DFT results

Q: What does a collision-limit estimate on CCSD(T)//PBE0-D3(BJ) with Lindemann falloff give for the gas-phase reaction Al(N(CH3)2)2(CH3) → Al(N(CH3)2)(CH3) + N(CH3)2 (remark: not checked against measurements)?
A: The log k upper limit (base 10, k in s⁻¹) at 300 °C and 100 Pa N$_2$ is -15.6.

Task: estimate the transition-state theory on ωB97M-V//r2SCAN+rVV10 result for MoO2Cl2 adsorbed on a full inhibitor layer of (dimethylamino)trimethylsilane (bound by SiMe3(NMe2) + H* → SiC3H9* + C2H7N; 2.8 per nm²) on amorphous SiO$_2$ with 4.1 OH per 100 Å² of surface (1.45 nm² supercell, gas pressure 10 Pa) (remark: not checked against measurements; one patch of a glass that a learned potential made; the slab has a lower form; with estimated vibrations).
Answer: base-10 logarithm of the equilibrium fractional coverage of the intact adsorbate at 400 °C, without reactions -9.8

Q: What does optB88-vdW//rev-vdW-DF2 give for the reaction cyclo[C(CH2CH3)(SiH3)CHCHCHCH]* → cyclo[C(CH2CH3)(SiH2)CHCHCHCH]* + H* on Ni/Si-terminated NiSi(111) (remark: the same calculation in rev-vdW-DF2 missed its lab check; no saddle, as the path falls straight to the products)?
A: The E$_a$ along the proposed path (from the adsorbed reactant) is 0.29 eV and the E$_a$,app along the proposed path (gas-phase reactant as reference) is -1.42 eV.

Task: estimate the r2SCAN-D4//ωB97X-D3(BJ) result for WF$_6$ + N$_2$H$_4$ → W(NH$_2$NH)F$_5$ + HF (gas-phase protonolysis) (remark: the same calculation in ωB97M-V missed its lab check on activation energies).
Answer: activation enthalpy at 298 K relative to the separated reactants on the singlet surface 58.7 kJ mol⁻¹

Task: estimate the rev-vdW-DF2 result for nitrogen interstitial in the subsurface region of Ir(100) (1.7 × 10¹⁴ N atoms/cm², most stable position down to a depth of 2.15 Å) (remark: the real surface reconstructs, unlike this one).
Answer: N vibrational frequency (lowest of three modes, frozen lattice) 424 1/cm, N vibrational frequency (second highest of three modes, frozen lattice) 605 1/cm and N vibrational frequency (highest of three modes, frozen lattice) 658 1/cm

Task: estimate the PBE0-D3(BJ) on r2SCAN+rVV10 geometries result for one H2O molecule in PSG with a 1:8 P:Si atomic ratio (modeled as Si$_{32}$P$_4$O$_{74}$) (passing through a ring of 7 Si, 2 P and 9 O at one periodic cell's bottleneck, centred 2.13 Å from the nearest atom of the undisturbed structure, closest contact 1.72 Å between H of the gas and O of the glass) (remark: not checked against measurements; the glass is a bond-switching model).
Answer: bottleneck energy of the easiest permeation path through the glass, relative to the permeant in vacuum 0.06 eV and diffusion barrier (highest point on the lowest-barrier path through the glass, relative to the lowest-energy site) 0.57 eV

Task: estimate the r2SCAN result for a Ga atom (bonded to 4 O; 3.88 Å from the defect) at interstitial H (charge -1; as a hydroxyl; nearest metals Zn at 2.4 Å, Zn at 2.4 Å, In at 2.5 Å, Ga at 2.6 Å and In at 2.6 Å) in amorphous InGaZnO4 (cooled at 270 K/ps) (remark: not checked against measurements; a learned potential made the glass; metals trap two of the electrons, and in HSE06 such forms are almost never as stable as charge +1; without the cell's charged background, about 0.2 eV higher per unit of positive charge; with the core hole its sign may differ).
Answer: Ga 1s BE shift (initial state only) vs. mean Ga BE of the defect-free film 0.16 eV and initial-state chemical shift of the Ga 1s XPS binding energy from the same atom's defect-free value -0.02 eV

Task: estimate the r2SCAN with HSE06 band edges result for H on N's site in ScAl7N8 in Cm (an ordered alloy, on the 4b site with 3 Al + 1 Sc neighbours at a mean 1.91 Å) (remark: the host's gap may be too narrow).
Answer: (+/2+) defect level above the top of the valence band 2.87 eV, (+/2+) defect level below the bottom of the conduction band 2.48 eV, (0/+) defect level above the top of the valence band 3.18 eV, (0/+) defect level below the bottom of the conduction band 2.17 eV, (-/0) defect level above the top of the valence band 4.16 eV and (-/0) defect level below the bottom of the conduction band 1.19 eV

Q: What does r2SCAN give for Si-site Cd in 4H-silicon carbide (energetically preferred configuration in each charge state) (remark: its two charges lie on unlike sites or axes; not checked against measurements)?
A: The (2-/-) defect level above the top of the valence band is 1.20 eV, the d(E$_T$ − E$_V$)/dp, -1/-2 level is 6 meV/GPa and the rate of change with pressure of E$_C$ − E$_T$ for the (-1/-2) level is -4 meV/GPa.

Q: What does HSE06 on r2SCAN geometries give for an O atom (bonded to 4 In at 2.14 to 2.28 Å) (the highest in coupling of 3 such) in amorphous In-Zn mixed oxide with a molar In-to-Zn ratio of 2:1 (defect-free quenched configuration #1) (remark: such values missed their lab check; a learned potential made the glass)?
A: The ¹⁷O quadrupole coupling constant (C_Q) is 3.18 MHz.

Task: estimate the r2SCAN+rVV10 result for tetragonal (P4mm) KNbO$_3$(001) sandwiched between NiO$_2$-terminated LaNiO$_3$(001) electrodes under short-circuit conditions (17 cation planes thick, ending in KO, cubic perovskite LaNiO3 strained to fit the film, abrupt single-domain model, planes counted from the interface that the polarization points away from) (remark: not checked against measurements).
Answer: average cation Bader charge in cation layer 7 0.83 e, average cation Bader charge in cation layer 8 2.86 e, average cation Bader charge in cation layer 9 0.83 e, average cation Bader charge in cation layer 10 2.86 e, average cation Bader charge in cation layer 11 0.83 e and average cation Bader charge in cation layer 12 2.86 e

Q: What does PBE0-D3(BJ)//ωB97X-D3(BJ) give for the gas-phase dissociative electron attachment e⁻ + GaMe3(NMe3) → GaMe2(NMe3)⁻ + CH3 (remark: not checked against measurements)?
A: The thermochemical reaction threshold ΔE(0 K) is 2.85 eV.

Task: estimate the harmonic transition-state theory on rev-vdW-DF2 result for SiH$_4$(a) → SiH$_3$(a) + H(a) on the Mo(110) surface with a preadsorbed fluorine density of 7.1 atoms/nm² (surface cell area 1.12 nm²) (remark: this method missed its lab check on clean surfaces' barriers; the layer rearranges into a higher form than its reference, and a lower one may exist; an adsorbed state may be short-lived; it may split as it lands).
Answer: log10 of the forward rate constant in s⁻¹ at 200 °C 12.8, log10 of the forward rate constant in s⁻¹ at 300 °C 12.8 and log10 of the forward rate constant in s⁻¹ at 400 °C 12.8

Task: estimate the HISS result for Hf-site Ru in monoclinic hafnia in P2$_1$/c (spin magnetic moments of 0 and 1 μB in charge states -2 and -3, respectively) (remark: a lower electronic state was found; one charge is never the lowest (negative U); the host also self-traps holes; such values missed their lab check).
Answer: vertical PL energy, valence band hole captured by the defect at q = -3 3.41 eV

Task: estimate the HSE06 result for Ag adatom on free-standing monolayer 2H-MoSe$_2$ (remark: such sites, shapes and spins missed their lab check).
Answer: vertical height of Ag above the outermost atomic layer of the monolayer, charge state 0 2.22 Å, Q$_B$(Ag) at q = 0 0.18 e, total spin magnetization for charge state -1 0.0 μB, d$_{NN}$(Ag–Se), q = -1 2.90 Å, vertical height of Ag above the outermost atomic layer of the monolayer, charge state -1 2.25 Å and Q$_B$(Ag) at q = -1 -0.03 e

Task: estimate the HSE06 result for Si-site B adjacent to H in an interstitial position in sinoite (disilicon dinitride oxide) (charge -1, spin 1/2, about C1 symmetry, nucleus: Si with 1 O at 1.64 Å and 3 N at 1.71 to 1.74 Å, 2.82 Å from the atom with the most spin) (remark: this charge is never the stable one; the isotropic part lacks core polarization).
Answer: eigenvalue of A(²⁹Si) closest to zero -1.65 MHz, middle principal silicon-29 HFC value by magnitude -1.73 MHz and silicon-29 hyperfine interaction along the principal axis of strongest coupling -3.14 MHz

Task: estimate the HSE06 on r2SCAN geometries result for an In atom (bonded to 5 O at 2.04 to 2.20 Å) in amorphous In-Zn mixed oxide with a molar In-to-Zn ratio of 1:5 (defect-free quenched configuration #2) (remark: such values missed their lab check, which had only other elements; a learned potential made the glass).
Answer: C_Q(¹¹⁵In) -110 MHz

Task: estimate the r2SCAN+rVV10 result for (dimethylamino)dimethyl(octyl)silane adsorbed on pristine Ru(0001) (1.57 nm² supercell) (remark: crowded by its periodic images).
Answer: adsorption energy for molecular (undissociated) adsorption, negative if favorable -2.42 eV

Q: What does rev-vdW-DF2 give for iPrOH adsorbed on bare C54-TiSi2(001) (non-dissociative adsorption, θ = 0.64 nm⁻²) (remark: the thin slab distorts; the surface is metastable, as it has a lower form)?
A: The shortest O(adsorbate)-Ti(surface) bond length is 2.12 Å.

Task: estimate the B2GP-PLYP-D3(BJ)//ωB97X-D3(BJ) result for gaseous WF2 (name: tungsten difluoride) (remark: not checked against measurements; a ground state's spin is unsure).
Answer: VIE 8.66 eV, adiabatic ionization potential 8.57 eV, adiabatic electron affinity (EA_a) 0.96 eV and anion VDE 1.38 eV

Q: What does r2SCAN with spin–orbit coupling + Boltzmann transport with a constant mean free path give for L12 LaPd3 in Pm-3m (r2SCAN structure) (remark: the same calculation in r2SCAN missed its lab check)?
A: The ordinary R$_H$ at 295 K (low-field limit, negative if electron-like) is 1.18 ×10⁻¹⁰ m³/C.

Q: What does CCSD(T)//ωB97X-D3(BJ) give for Cl atom elimination from GaClBr upon gas-phase electron capture to leave the GaBr⁻ anion (remark: not checked against measurements)?
A: The thermochemical reaction threshold ΔE(0 K) is 1.70 eV.

Q: What does RPBE//rev-vdW-DF2 give for an adlayer of SiF on Ru/Si-terminated CsCl-type RuSi(110) (0.97 nm² cell) (remark: not checked against measurements; the surface itself rearranges; at best metastable in rev-vdW-DF2; a forced packing, past saturation)?
A: The average formation energy per adsorbate at a coverage of 15.4 nm⁻², relative to gas-phase HF, SiH$_4$ and H$_2$ is -0.32 eV.

Task: estimate the scalar-relativistic r2SCAN result for an isolated Ne⁰–V⁰ atom pair (lowest electronic state found, positive when V carries the partial positive charge).
Answer: dipole moment at a separation of 1.5 Å -2.44 D, dipole moment at a separation of 1.6 Å -2.15 D, dipole moment at a separation of 1.8 Å -1.77 D, dipole moment at a separation of 2 Å -1.51 D, dipole moment at a separation of 2.2 Å -1.26 D and dipole moment at a separation of 2.4 Å -1.01 D